First-principles data

r2SCAN gives AlGaTe2 in P4/nmm (2 + 2 superlattice) an E_f of -0.2 eV/atom.

PBEsol predicts that TiCu5 in Cmmm, no. 65 has a N(E) within ~0.4 eV of E_F of 0.736 states/eV per atom, a Voigt–Reuss–Hill shear modulus of 51.92 GPa, a Hill-averaged Young's modulus of 140.5 GPa, a highest phonon frequency at q = 0 for the cell used in the calculation of 264.3 cm-1, a ν_H of 0.353 and a v_L (polycrystal) of 5.238 km s⁻¹.

r2SCAN gives Na4SiGeO6 in Cm (2 + 2 superlattice) (remark: doubtful) a direction-averaged hole mass m_h (harmonic mean) of 5.094 mₑ.

r2SCAN predicts that Ru2BC in P-6m2, no. 187 (2:2 superlattice) has a calculated density of 9.393 g/cm3, a mean nearest-neighbour (NN) spacing of 2.143 Å, a lattice constant a of 2.893 Å, a lattice constant c of 10.97 Å, a mean bond length at the B site for 6-fold coordination of 2.182 Å and a mean bond length at the C site for 6-fold coordination of 2.141 Å.

HSE06+D3(BJ) predicts that a 2D slab of Ni3GeTe2 has a WF of 4.5 eV.

WC predicts that Mg2RuCu in P4/mmm has a N(E) within ~0.4 eV of E_F of 0.491 states/eV per atom.

PBEsol+DMFT predicts that Ba2FeRuO6 in Fm-3m, no. 225 has a largest screened d-shell local moment in the paramagnetic phase of 4.643 μ_B and a largest instantaneous d-shell magnetic moment of 4.678 μ_B.

As measured, CuInO2 (R-3m) has a = 3.292, c = 17.388 Å (delafossite). HSE06 predicts that 3R-CuInO2 has a lattice constant a of 3.310 Å, a lattice constant c of 17.34 Å, a calculated density of 6.368 g/cm3, a mean nearest-neighbour (NN) spacing of 1.924 Å and a mean bond length at the In site for 6-fold coordination of 2.182 Å.

HSE06 gives hcp Ta in P63/mmc, no. 194 a N(E) within ~0.4 eV of E_F of 1.066 states/eV per atom.

r2SCAN gives AgRuRh2Co2 in Pmm2, no. 25 (1:1 superlattice) (remark: doubtful: it includes the strain energy of another functional's geometry) an E_f of 0.2 eV/atom.

r2SCAN predicts that TiWCoCu in Pm, no. 6 (remark: doubtful) has a volume of 14 Å³/atom.

r2SCAN predicts that Zr2WSiGe in Pmc21 (2 + 2 superlattice) has a N(E) within ~0.4 eV of E_F of 0.323 states/eV per atom.

r2SCAN predicts that TiNiGeSi in Pm has a N(E) within ~0.4 eV of E_F of 0.521 states/eV per atom.

MS-PBEl predicts that Nb3Si in Pmmn, no. 59 has a spectral reflectance at 589 nm of 60.83 %, a real refractive index (589 nm) of 3.625, an optical extinction coefficient at a wavelength of 589 nm of 3.954, a real refractive index (193 nm) of 1.543 and an optical extinction coefficient at a wavelength of 193 nm of 2.634.

HSE06+D3(BJ) predicts that ordered HfS0.5Se1.25Te0.25 in P3m1, no. 156 (remark: doubtful: it includes the strain energy of another functional's geometry) has an E_f of -1.5 eV/atom.

r2SCAN gives zinc-blende GaSb in F-43m, no. 216 a volume of 29 Å³/atom.